Computed values

* orthorhombic TiZrSrBaO₆ (space group #47): MACE-MPA-0 (machine-learned potential) (remark: doubtful: the cell and its end members may not have kept one structure) energy relative to the composition-weighted average of Ba₂ZrTiO₆ and Sr₂ZrTiO₆ in their P4/mmm forms 2.795 meV per atom